Formula, Space group, Theory, Bulk modulus B0 [GPa]
BaAg2SnSe4, I222, r2SCAN+rVV10, 37